r²SCAN+rVV10 gives trigonal CsHf12B16Bi7 (P3m1) a D_calc of 10.46 g/cm³, a decomposition energy ΔE_d (compound minus competing phases) of 51 meV/atom, a cohesive energy of 6.32 eV per atom and a density of states at the Fermi energy of 0.18 per eV per atom. DFT (r2SCAN) predicts that orthorhombic Ti8GaGe2As (Pmm2) (no spin) has a D_calc of 5.97 g/cm³, a cohesive energy of 4.85 eV per atom and a density of states at the Fermi energy of 0.237 per eV per atom. DFT (r2SCAN) predicts that corundum-type titanium sesquioxide has a D_calc of 4.63 g/cm³, a cohesive energy of 6.74 eV per atom and a density of states at the Fermi energy of 0.215 per eV per atom. In experiments on it, the density is 4486 kg/m³, or 4.486 g/cm³ (corundum, calculated density) and the cohesive energy is 6.641 eV per atom (heats of formation). revTPSS predicts that cubic Nb6BiTe (Pm-3) has a D_calc of 10.10 g/cm³ and a density of states at the Fermi energy of 0.45 per eV per atom. DFT (r2SCAN) predicts that tetragonal Y2TaO4(PO4) (I-4m2) has a D_calc of 5.36 g/cm³, a decomposition energy ΔE_d (compound minus competing phases) of 88 meV/atom and a cohesive energy of 6.87 eV per atom. r²SCAN+rVV10 predicts that tetragonal La3Bi2Se3 (I4/mmm) has a D_calc of 7.46 g/cm³, a decomposition energy ΔE_d (compound minus competing phases) of 38 meV/atom, a cohesive energy of 5.02 eV per atom and a density of states at the Fermi energy of 0.20 per eV per atom. DFT (r2SCAN) predicts that monoclinic PdPt5 (C2/m) has a D_calc of 19.66 g/cm³, a decomposition energy ΔE_d (compound minus competing phases) of 3 meV/atom, a cohesive energy of 5.43 eV per atom and a density of states at the Fermi energy of 1.73 per eV per atom. DFT (r2SCAN) gives cubic Zr5Os4 (I-43m) a D_calc of 12.35 g/cm³, a decomposition energy ΔE_d (compound minus competing phases) of 38 meV/atom, a cohesive energy of 7.29 eV per atom and a density of states at the Fermi energy of 0.36 per eV per atom. DFT (r2SCAN) predicts that chalcopyrite zinc germanium nitride has a D_calc of 6.04 g/cm³ and a decomposition energy ΔE_d (compound minus competing phases) of 6 meV/atom. DFT (PBEsol) predicts that tetragonal ScHfN2 (P4/mmm) has a D_calc of 9.31 g/cm³, a decomposition energy ΔE_d (compound minus competing phases) of -7 meV/atom and a density of states at the Fermi energy of 0.21 per eV per atom. DFT (r2SCAN) gives tetragonal cadmium metatantalate (P42/mnm) a D_calc of 8.48 g/cm³, a decomposition energy ΔE_d (compound minus competing phases) of 21 meV/atom and a cohesive energy of 6.51 eV per atom. DFT (r2SCAN) predicts that LaZrN2 (R-3m) has a D_calc of 7.33 g/cm³, a cohesive energy of 6.56 eV per atom and a density of states at the Fermi energy of 0.275 per eV per atom. DFT (r2SCAN) gives cubic Sc4CuAu3 (Im-3m) a D_calc of 9.19 g/cm³, a decomposition energy ΔE_d (compound minus competing phases) of 7 meV/atom, a cohesive energy of 4.50 eV per atom and a density of states at the Fermi energy of 0.61 per eV per atom. DFT (r2SCAN) gives hexagonal BaMo3N6 (P-62m) a D_calc of 5.72 g/cm³, a decomposition energy ΔE_d (compound minus competing phases) of 292 meV/atom, a cohesive energy of 5.15 eV per atom and a density of states at the Fermi energy of 0.69 per eV per atom. DFT (r2SCAN) predicts that tetragonal MoMn2FeSn8 (P422) has a D_calc of 8.08 g/cm³, a decomposition energy ΔE_d (compound minus competing phases) of 74 meV/atom, a cohesive energy of 3.51 eV per atom and a density of states at the Fermi energy of 0.44 per eV per atom. DFT (r2SCAN) predicts that Rb3Ta2As4O12I (R-3) has a D_calc of 4.81 g/cm³, a decomposition energy ΔE_d (compound minus competing phases) of 50 meV/atom and a cohesive energy of 4.96 eV per atom.